Calculated properties

1. α-cristobalite SiO2(101) with 4.9 single silanols per nm², band of the wag of CH2 bonded to two C (mixed with the twist of CH2 bonded to C and N; rock of CH2 bonded to C and N; the lower in wavenumber of 2 such; one mode per cell) at the reacting site after the step O-H* + SiMe3(NC4H8) → O-SiMe2(NC4H8)* + CH4, 1.6 nm² cell: PBEsol (remark: such values missed their lab check in r2SCAN+rVV10; the product may have lower forms) harmonic wavenumber 1217 cm-1